1. Ho6ScSe8 in Fm-3m: phonons alone in r2SCAN, at 300 K mean free path of conduction electrons at 300 K with the r2SCAN meta-GGA 5.4 nm
2. Zr4Ta2C5 in C2/m: phonons alone in r2SCAN, at 300 K mean free path of conduction electrons at 300 K with the r2SCAN meta-GGA 8.9 nm